{"compound": "Ac2GeI2", "space_group": "R-3m, no. 166", "method": "r²SCAN+D4", "smallest principal effective mass of holes [m₀]": 0.65, "hole effective mass in the heaviest direction [m₀]": 22.67, "energy separation to the next band at the valence band maximum [eV]": 0.19, "average in-plane electron effective mass [m₀]": 0.33}
{"compound": "Cd3SiO5", "space_group": "R3m", "method": "a calculation of effective masses (r²SCAN on HSE06's structure, without spin-orbit coupling)", "smallest principal effective mass of holes [m₀]": 4.63, "hole effective mass in the heaviest direction [m₀]": 9.26, "energy separation to the next band at the valence band maximum [eV]": 0.03, "closest approach in energy of the next band to the lowest conduction band in the vicinity of the CBM [eV]": 4.11, "minimum VB1–VB2 splitting over states near the VBM [eV]": 0.00}
{"compound": "Ba2PbWO6", "space_group": "R-3, no. 148", "method": "a calculation of effective masses (r²SCAN on HSE06's structure, without spin-orbit coupling)", "smallest principal effective mass of holes [m₀]": 0.45, "hole effective mass in the heaviest direction [m₀]": 0.63, "energy separation to the next band at the valence band maximum [eV]": 1.57, "closest approach in energy of the next band to the lowest conduction band in the vicinity of the CBM [eV]": 0.34, "minimum VB1–VB2 splitting over states near the VBM [eV]": 1.16, "magnitude of the exchange splitting of the conduction band edge [eV]": 0.00}
{"compound": "Pb4Al2O7", "space_group": "P-3m1, no. 164", "method": "a calculation of effective masses (r²SCAN on HSE06's structure, without spin-orbit coupling)", "smallest principal effective mass of holes [m₀]": 0.47, "hole effective mass in the heaviest direction [m₀]": 4.24, "energy separation to the next band at the valence band maximum [eV]": 0.39, "closest approach in energy of the next band to the lowest conduction band in the vicinity of the CBM [eV]": 1.45, "minimum VB1–VB2 splitting over states near the VBM [eV]": 0.31}
{"compound": "LiTlSe", "space_group": "Pnma, no. 62", "method": "a calculation of effective masses (r²SCAN on HSE06's structure, without spin-orbit coupling)", "smallest principal effective mass of holes [m₀]": 0.44, "hole effective mass in the heaviest direction [m₀]": 1.40, "energy separation to the next band at the valence band maximum [eV]": 0.63, "closest approach in energy of the next band to the lowest conduction band in the vicinity of the CBM [eV]": 0.00, "minimum VB1–VB2 splitting over states near the VBM [eV]": 0.31, "direction-averaged effective mass of electrons or holes, whichever is heavier (r2SCAN) [m₀]": 0.62}
{"compound": "SrGa2O4", "space_group": "P6322", "method": "a calculation of effective masses (r²SCAN on HSE06's structure, without spin-orbit coupling)", "smallest principal effective mass of holes [m₀]": 1.79, "hole effective mass in the heaviest direction [m₀]": 13.87, "energy separation to the next band at the valence band maximum [eV]": 0.21, "smallest r²SCAN direct gap between the first and second conduction bands near the band edge [eV]": 1.77, "minimum VB1–VB2 splitting over states near the VBM [eV]": 0.00}
{"compound": "NaGaSe2", "space_group": "I4/mcm, no. 140", "method": "a calculation of effective masses (r²SCAN on HSE06+D3's structure, without spin-orbit coupling)", "smallest principal effective mass of holes [m₀]": 0.50, "hole effective mass in the heaviest direction [m₀]": 1.42, "energy separation to the next band at the valence band maximum [eV]": 0.59, "closest approach in energy of the next band to the lowest conduction band in the vicinity of the CBM [eV]": 2.21, "minimum VB1–VB2 splitting over states near the VBM [eV]": 0.35, "direction-averaged effective mass of electrons or holes, whichever is heavier (r2SCAN) [m₀]": 0.64}
{"compound": "CuAlSi2As4", "space_group": "Pc, no. 7", "method": "a calculation of effective masses (r²SCAN on HSE06's structure, without spin-orbit coupling)", "smallest principal effective mass of holes [m₀]": 0.53, "hole effective mass in the heaviest direction [m₀]": 1.00, "energy separation to the next band at the valence band maximum [eV]": 0.02, "closest approach in energy of the next band to the lowest conduction band in the vicinity of the CBM [eV]": 0.20, "minimum VB1–VB2 splitting over states near the VBM [eV]": 0.01, "direction-averaged effective mass of electrons or holes, whichever is heavier (r2SCAN) [m₀]": 0.68}
{"compound": "Ba2Si", "space_group": "Pnma, no. 62", "method": "a calculation of effective masses (r²SCAN on HSE06's structure, without spin-orbit coupling)", "smallest principal effective mass of holes [m₀]": 0.22, "hole effective mass in the heaviest direction [m₀]": 1.22, "energy separation to the next band at the valence band maximum [eV]": 0.29, "closest approach in energy of the next band to the lowest conduction band in the vicinity of the CBM [eV]": 0.58, "minimum VB1–VB2 splitting over states near the VBM [eV]": 0.19, "magnitude of the exchange splitting of the conduction band edge [eV]": 0.00}
{"compound": "gahnite (ZnAl2O4)", "method": "a calculation of effective masses (r²SCAN on HSE06's structure, without spin-orbit coupling)", "smallest principal effective mass of holes [m₀]": 1.84, "hole effective mass in the heaviest direction [m₀]": 1.84, "energy separation to the next band at the valence band maximum [eV]": 0.00, "closest approach in energy of the next band to the lowest conduction band in the vicinity of the CBM [eV]": 3.28, "minimum VB1–VB2 splitting over states near the VBM [eV]": 0.00, "magnitude of the exchange splitting of the conduction band edge [eV]": 0.00}
{"compound": "CuGa4As3S2", "space_group": "I-4m2, no. 119", "method": "a calculation of effective masses (r²SCAN on HSE06's structure, without spin-orbit coupling)", "smallest principal effective mass of holes [m₀]": 0.72, "hole effective mass in the heaviest direction [m₀]": 1.38, "energy separation to the next band at the valence band maximum [eV]": 0.00, "closest approach in energy of the next band to the lowest conduction band in the vicinity of the CBM [eV]": 1.15, "minimum VB1–VB2 splitting over states near the VBM [eV]": 0.00, "magnitude of the exchange splitting of the conduction band edge [eV]": 0.00}
{"compound": "AuGaS3", "space_group": "Pmma, no. 51", "method": "a calculation of effective masses (r²SCAN on HSE06+D3's structure, without spin-orbit coupling)", "smallest principal effective mass of holes [m₀]": 0.51, "hole effective mass in the heaviest direction [m₀]": 4.87, "energy separation to the next band at the valence band maximum [eV]": 0.60, "closest approach in energy of the next band to the lowest conduction band in the vicinity of the CBM [eV]": 0.69, "minimum VB1–VB2 splitting over states near the VBM [eV]": 0.51, "magnitude of the exchange splitting of the conduction band edge [eV]": 0.00}